formula  symmetry  system  functional  remark  result
Fe2CoNi4  R3m  -  DFT (PBEsol)  -  density of electronic states g(E) within roughly 0.4 eV on either side of the Fermi level 1.267 states/eV per atom; spin polarization ratio near the Fermi energy -43.70 %; highest spin moment of any atom 2.397 μ_B
tetragonal Ba2NiO4  I4/mmm, tetragonal  neutral Ni vacancy, 35-atom host supercell  DFT (r2SCAN)  -  average outward displacement of the defect's nearest neighbors 0.261 Å; maximum host-atom displacement Δr_max 0.434 Å
monoclinic HfVO4  C2/m, monoclinic  -  DFT (r2SCAN)  -  magnetic moment 0.17 μ_B/atom
orthorhombic PtAgCuAl3  Pmm2, orthorhombic  neutral Al-on-Cu antisite defect, 24 atoms per supercell, pure elements as reference  DFT (r2SCAN)  -  formation enthalpy 0.30 eV
rhombohedral TiSn3S7Se  R3m, rhombohedral  Al incorporated on the Sn sublattice, 1 in every 6 substituted  DFT (r2SCAN)  -  lattice constant a 7.438 Å; cell parameter along the c axis 17.17 Å; avg. dopant–NN distance (6 neighbors) 2.466 Å; relative change in mean atomic volume -2.686 %
tetragonal W4Mo5  I4/mmm, tetragonal  vanadium incorporated on the W sublattice, with 25% vanadium  DFT (PBEsol)  -  density of electronic states g(E) within roughly 0.4 eV on either side of the Fermi level 0.531 states/eV per atom
tetragonal Ti5Si4  P4_12_12, tetragonal  Hf incorporated on the Ti sublattice (14-fold site), 1 in every 20 substituted  DFT (r2SCAN)  -  lattice constant a 6.711 Å; cell parameter along the c axis 12.20 Å; avg. dopant–NN distance (14 neighbors) 2.872 Å; relative change in mean atomic volume 1.103 %
rhombohedral SrMgS2O8  R-3, rhombohedral  N incorporated on the O sublattice (3-fold site), 1 in every 24 substituted  BEEF-vdW  -  total spin moment ms of the cell 1 μ_B; highest spin moment of any atom 0.546 μ_B
Pd  Fm-3m  Ti substituting for Pd, 1 in 27  optB88-vdW  -  density of electronic states g(E) within roughly 0.4 eV on either side of the Fermi level 1.509 states/eV per atom
tetragonal BaAgSb(100)  I4_1md, tetragonal  7.1 Å thick  GAM  doubtful: it includes the strain energy of another functional's geometry  surface formation energy 0.60 J/m^2
tetragonal V8Co  I4/mmm, tetragonal  neutral vanadium vacancy (next to 1 Co and 13 V), 27-atom host supercell  DFT (r2SCAN)  -  density of electronic states g(E) within roughly 0.4 eV on either side of the Fermi level 1.143 states/eV per atom
rhombohedral Ti3AlC  R-3m, rhombohedral  Pb incorporated on the Ti sublattice, 1 in every 21 substituted  MACE-MPA-0 (machine-learned potential)  -  energy of substitution 3.90 eV
Ni3C  R-3c  Zn substituting for Ni, 1 in 24  MACE-MPA-0 (machine-learned potential)  -  energy of substitution 0.41 eV
orthorhombic TiCoAl(001)  Cmcm, orthorhombic  6.0 Å thick  hybrid DFT (HSE06)  -  density of electronic states g(E) within roughly 0.2 eV on either side of the Fermi level 0.375 states/eV per atom
tetragonal TaNi14Ga  P4/mmm, tetragonal  neutral Ni vacancy (site 1 of 5), 32-atom host supercell  PBEsol+DMFT  -  largest lasting magnetic moment of any d shell in the paramagnetic regime 0.369 μ_B; highest instantaneous on-site magnetic moment of the d electrons 1.049 μ_B
InAl2B2As5  Cm  (010) surface, 5.6 Å film  hybrid DFT (HSE06)  -  computed lowest direct band-gap energy E_dir 0.726 eV